First-principles data

When AlHCp adsorbed on Al-terminated γ-TiAl(110) is calculated with RPBE//rev-vdW-DF2 (remark: the same calculation in rev-vdW-DF2 missed its lab check), the E_f [reference phases: Al(s), CH₄(g), H₂(g)] is 5.92 eV.
When the aq. reaction producing SiHF₃ + SiH₄ from HF + SiHF₂(SiH₃) (un-ionized molecules at 1 M in pure water, without explicit solvation) is calculated with r2SCAN-D4/SMD//B3LYP-D4 (remark: checked against only a few measurements; the continuum hydrates HF too weakly), the ΔG of reaction (25 °C) is -154.7 kJ mol⁻¹.
We ran r2SCAN+rVV10 on GaEt3 adsorbed on bare W(110) (molecular adsorbate, areal density 0.88 nm⁻²) (remark: at best metastable, as a reacted form is lower in r2SCAN+rVV10) and found that its shortest Ga_ads–W_surf bond distance is 2.69 Å, its shortest C_ads–W_surf bond distance is 2.59 Å, its shortest H_ads–W_surf bond distance is 2.06 Å, its largest adsorption-induced change in Ga-C bond length is 0.059 Å and its largest adsorption-induced change in C-H bond length is 0.049 Å.
When a Ga atom (bonded to 4 O; 3.04 Å from the defect) at an O vacancy holding one H (charge -1; as H on metal; the missing O was bonded to 2 In, 1 Ga and 1 Zn; nearest metals Zn at 1.6 Å, In at 2.0 Å, In at 2.7 Å, Ga at 3.3 Å and Zn at 3.4 Å) in InGaZnO₄ (amorphous, low density, 5.53 g/cm³) is calculated with DFT (r2SCAN) (remark: such values missed their lab check; a learned potential made the glass; metals trap two of the electrons, and in HSE06 such forms are almost never as stable as charge +1; includes a lasting rearrangement of the glass), the ⁷¹Ga quadrupole coupling constant (C_Q) is -20.6 MHz and the ηQ is 0.63.
We ran r2SCAN-D4/SMD//B3LYP-D4 on the breaking of the Ge-Si bond in a cluster model of SiGe, GeH₃-SiH₃, on reaction with HF₂⁻ in the aqueous phase (direct mechanism with no adduct intermediate, 3 additional explicit waters, etchant concentration 1 mol/L) (remark: this method missed its lab check; ωB97M-V's barriers for Ge and SiGe are far above those from measured etch rates) and found that its Gibbs energy of activation at 25 °C taken as the largest increase from the reactants or any preceding minimum is 159.5 kJ mol⁻¹ and its common logarithm of the transition-state theory (TST) rate per bond per second in 1 molar etchant at 25 °C is -15.2.
When gaseous FeI(CO)3 (name: tricarbonyliodoiron) is calculated with ωB97M-V//ωB97X-D3(BJ) (remark: not checked against measurements; a ground state's spin is unsure; spin-contaminated; probably a little low, as the bonds to iodine come out too short), the vertical electron affinity EA_v is 1.35 eV.
We ran HSE06//r2SCAN+rVV10 on a rearranged OH-bearing amorphous SiO₂ slab with 4.1 Cl atoms per nm² in place of OH (1.45 nm² slab cell) (remark: a rebuilt layer, which a real surface needn't reach; one patch of a glass that a learned potential made) and found that its valence-band maximum (VBM) of the upper half-slab on the absolute vacuum scale is -9.25 eV and its local LUMO energy in the slab's upper half (vacuum level as zero) is -1.60 eV.
We ran rev-vdW-DF2//r2SCAN+rVV10 on Hf(OMe)4 adsorbed on hydroxylated anatase TiO2(001), with 4.7 terminal OH per nm² (molecular adsorbate, areal density 0.78 nm⁻²) (remark: not checked against measurements; the real surface's reconstruction is left out; counts from the monomer, though the vapour can be largely dimers) and found that its E_ads (negative for stable adsorption) is -2.03 eV.
We ran r2SCAN ΔSCF on HSE06 geometries on a Ga atom (bonded to 1 H at 1.57 Å, 1 O at 1.86 Å and 2 As at 2.48 to 2.59 Å; 0.5 Å into the In0.5Ga0.5As from the interface) in a stack of cation-terminated In₀.₅Ga₀.₅As(001) capped with Al₂O₃ (remark: atoms' shifts narrowly missed their lab check; one small model of the interface; the alloy is an ordered stand-in) and found that its core-level shift (CLS) of Ga 2p from its mean binding energy at interior sites of the In₀.₅Ga₀.₅As is -0.40 eV.
When the reaction Rh(cod)* + O* → Rh* + cyclo[CH(O)CH2CH2CHCHCH2CH2CH]* on Rh(111) (cod: 1,5-cyclooctadiene) is calculated with harmonic transition-state theory on RPBE//rev-vdW-DF2 (remark: a much lower path may exist; only an estimate, as no saddle converged), the log10 of the forward rate constant in s⁻¹ at 200 °C, per site at unit coverages is -22.1, the log10 of the forward rate constant in s⁻¹ at 300 °C, per site at unit coverages is -16.2, the log10 of the forward rate constant in s⁻¹ at 400 °C, per site at unit coverages is -12.1 and the 300 °C reverse rate constant per site at unit coverages, log10(k/s⁻¹) is 4.2.
We ran r2SCAN+rVV10 on the band of the bend of OH bonded to two Hf (the higher in wavenumber of 2 such; one mode per cell) at the reacting site before the step Mo(CO)6 → Mo(CO)5* + CO on hydroxylated monoclinic HfO2(-111), with 2.3 terminal OH and 2.3 bridging OH per nm² (1.3 nm² cell) (remark: such values missed their lab check in r2SCAN+rVV10) and found that its vibrational frequency in the harmonic approximation is 1088 cm⁻¹ and its harmonic freq. (deuterated, H → D) is 789 cm⁻¹.
When SiClCH2CHCH2 adsorbed on Si-terminated IrSi(011) (axes b < a < c) is calculated with optB88-vdW//rev-vdW-DF2 (remark: the same calculation in rev-vdW-DF2 missed its lab check), the ΔEf [CH₄(g)/SiH₄(g)/HCl(g)/H₂(g) reference] is -0.05 eV.
When TMA on the clean Cu(111) surface (molecular adsorbate, areal density 1.14 nm⁻²) is calculated with r2SCAN+rVV10 (remark: this method missed its lab check; counts from the monomer, though the vapour can be largely dimers), the E_ads (negative for stable adsorption) is -1.10 eV.
When the etch step (*Si)(*SiH)2SiH + HCl(g) → (*Si)(*SiH)SiHCl + *SiH2 (HCl breaking the Si-Si chain bond) on Si(110), with one H on each top Si atom (1.25 nm² cell) is calculated with rev-vdW-DF2//r2SCAN+rVV10 (remark: r2SCAN+rVV10 missed its lab check on barriers), the E(TS) − E(adsorbed reactants) is 1.67 eV, the TS energy relative to isolated reactants is 1.52 eV, the reverse barrier is 1.39 eV and the overall Ea (max. rise from any state to a later state) is 1.67 eV.
When the gas-phase reaction [InMe2(OtBu)]2 → 2 InMe2(OtBu) is calculated with a collision-limit estimate on PBE0-D3(BJ) (remark: not checked against measurements), the upper bound on log10(k∞/s⁻¹) at 200 °C is -2.1, the upper bound on log10(k∞/s⁻¹) at 300 °C is 1.9 and the upper bound on log10(k∞/s⁻¹) at 400 °C is 4.7.
When the gas-phase dissociative electron attachment e⁻ + SnMe2(OH) → SnMe2 + OH⁻ is calculated with CCSD(T)//ωB97X-D3(BJ) (remark: not checked against measurements), the thermochemical threshold Eth(0 K) is 1.05 eV.
When the TaO⁺ + Cl + 2e⁻ channel in electron ionization of gaseous TaOCl is calculated with r2SCAN-D4//ωB97X-D3(BJ) (remark: not checked against measurements; a ground state's spin is unsure; lacks the spin-orbit correction), the thermochemical threshold Eth(0 K) is 12.54 eV.
We ran RPBE on Cu/Ru(0001) (single adatom) (remark: the same calculation in r2SCAN+rVV10 missed its lab check on metal adatoms) and found that its adatom binding energy relative to the free atom (negative = bound) is -2.788 eV.
When a free-standing ZrO₂ slab (parent phase: non-polar orthorhombic Pbcn, orientation: (010), cation layers: 2) (indices defined for lattice constants 5.0, 5.6, 5.2 Å, nothing adsorbed) is calculated with r2SCAN+rVV10 (remark: not checked against measurements; the Pbcn crystal isn't quite a minimum; the film left that phase as it relaxed, and what it became depends on the search), the mean cation–anion bond length in cation layer 1 (numbered from the surface, average of the two faces) is 2.032 Å.
When the reaction Cu(hfac)(vtms)* → Cu(vtms)* + hfac* on Al-terminated θ-CuAl2(001) precovered with 5.5 CH3 per nm² (1.83 nm² cell, hfac: hexafluoroacetylacetonate, vtms: vinyltrimethylsilane, SiC5H12) is calculated with harmonic transition-state theory on rev-vdW-DF2 (remark: this method missed its lab check on clean surfaces' barriers; the surface itself rearranges; the layer rearranges into a higher form than its reference, and a lower one may exist; it may split as it lands; may be too fast, as any rise to the separated fragments isn't counted), the log10 kf(200 °C) in s⁻¹ is 11.0, the log10 kf(300 °C) in s⁻¹ is 11.4 and the log10 kf(400 °C) in s⁻¹ is 11.6.
We ran DFT (r2SCAN) on fluorine at the sulfur position paired with a hydrogen interstitial defect in 2H-MoS₂ in P6₃/mmc (2H polytype, at the measured lattice, charge 0, Cs symmetry, local vibrational mode: the highest of 3, mainly a stretch of Mo-H) and found that its mode kinetic energy fraction on the defect H is 0.99 and its tilt of the defect H atom's oscillation direction away from the c-axis is 43 degrees.
We ran DFT (r2SCAN) on an In atom (bonded to 5 O at 2.03 to 2.21 Å) in amorphous In-Ga-Zn oxide (In:Ga:Zn = 4:2:3) (defect-free, quenched sample 5) (remark: such values missed their lab check, which had only other elements; a learned potential made the glass) and found that its C_Q (e²qQ/h) of ¹¹⁵In is -219 MHz and its ηQ is 0.49.
We ran DFT (r2SCAN) on a Ga atom (bonded to 4 O; 3.31 Å from the defect) at an O vacancy holding one H (charge +1; as H on metal; the missing O was bonded to 1 In and 3 Zn; nearest metals In at 2.0 Å, Zn at 2.1 Å, Zn at 2.2 Å, Zn at 2.7 Å and Zn at 3.2 Å) in amorphous indium gallium zinc oxide with an atomic ratio of In:Ga:Zn = 3:1:1 (remark: not checked against measurements; a learned potential made the glass; without the cell's charged background, about 0.2 eV higher per unit of positive charge; with the core hole its sign may differ) and found that its initial-state chemical shift of the Ga 1s binding energy from its mean in the defect-free film is 0.16 eV and its initial-state Ga 1s core-level binding energy shift relative to the same atom in the defect-free structure is 0.03 eV.
When the gas-phase dissociative electron attachment e⁻ + GeMeCl2 → GeCl2⁻ + CH3 is calculated with PBE0-D3(BJ)//ωB97X-D3(BJ) (remark: not checked against measurements), the thermochemical threshold Eth(0 K) is -0.17 eV.
When a slab model of the tetragonal HfO₂ (101) surface (P42/nmc, free-standing, 6 cation layers) (indexed on a 3.6 × 3.6 × 5.2 Å cell, bare, doped with 1 Zr for Hf per 45 Å² cell, dopants in the outermost cation layer) is calculated with PBEsol on r2SCAN+rVV10 geometries (remark: the same calculation in r2SCAN+rVV10 missed its lab check; the doped film is only metastable; the doped film is only metastable with the dopants in the middle), the segregation energy from the film's middle (negative if favorable) is -0.093 eV per Zr.
We ran rev-vdW-DF2 on Al(CH₃)₂Br on the Al/Sc-terminated (111) surface of Al₃Sc (remark: some starts fell apart, so it may be short-lived) and found that its shortest bond between an Al atom of the adsorbate and an Al atom of the surface is 2.94 Å, its smallest bond length between Al of the adsorbate and Sc of the surface is 3.26 Å, its smallest bond length between Br of the adsorbate and Sc of the surface is 2.71 Å, its Al–Br bond length in the adsorbate is 2.47 Å and its Al–C bond length in the adsorbate is 1.98 Å.
We ran rev-vdW-DF2 on Ta₃B₂ in P4/mbm (remark: not checked against measurements) and found that its formation free energy at 200 °C including harmonic vibrational contributions is -0.667 eV atom⁻¹, its formation free energy at 300 °C including harmonic vibrational contributions is -0.662 eV atom⁻¹ and its formation free energy at 400 °C including harmonic vibrational contributions is -0.658 eV atom⁻¹.
When the reaction CHNH* → CNH* + H* on Al-terminated Al3Ta(110) is calculated with r2SCAN+rVV10//rev-vdW-DF2 (remark: not checked against measurements), the ΔE_rxn (species adsorbed separately) is 1.05 eV.
When tin on a lattice site in C in Fd3̄m (charge state q = 0) is calculated with hybrid DFT (HSE06) (remark: from a small supercell, whose images affect the defect strongly), the distance between Sn and its 4 nearest C neighbours is 1.86 Å and the Sn–C bond-stretching stiffness for each of the 4 C atoms closest to Sn is 34.8 eV/Å².
When Ruddlesden-Popper Ca4Ti3O10 (stress-free, space group P21/c, the ideal Ruddlesden-Popper cell's axes a ≤ b, single domain at 0 K and fixed strain) is calculated with DFT (PBEsol) (remark: the same calculation in r2SCAN+rVV10 missed its lab check; the Ruddlesden-Popper cell can't hold tilts that may lower it), the smallest eigenvalue of the static dielectric tensor is 34.6, the middle principal value of the diagonalised static permittivity tensor is 183 and the largest eigenvalue of the static dielectric tensor is 263.
We ran LAK ΔSCF on r2SCAN geometries on an In atom (with a share of the trapped electrons; neighbours O at 2.19, 2.23, 2.35, 2.45 and 2.55 Å; nearest metal Zn at 2.72 Å; 2.04 Å from the defect) at an O vacancy (charge 0; the missing O was bonded to 1 In, 1 Ga and 1 Zn; nearest metals Zn at 1.7 Å, In at 2.0 Å, Ga at 2.6 Å, Zn at 3.2 Å and Ga at 3.6 Å) in amorphous In-Ga-Zn oxide (In:Ga:Zn = 1:3:2) (remark: not checked against measurements; a learned potential made the glass) and found that its In 3d core-level shift (CLS) from the mean In binding energy in the pristine film is -0.56 eV.
We ran DFT (r2SCAN) on a Ga atom (bonded to 4 O; 3.80 Å from the defect) at an O vacancy holding two H (charge +2; as one H on metal and a hydroxyl; the missing O was bonded to 3 Ga; nearest metals Ga at 1.8 Å, Ga at 1.9 Å, Ga at 2.2 Å, Ga at 2.8 Å and Ga at 2.9 Å) in amorphous Ga2O3 (remark: such values missed their lab check; a learned potential made the glass) and found that its ⁷¹Ga quadrupole coupling constant (C_Q) is -16.5 MHz and its ηQ is 0.39.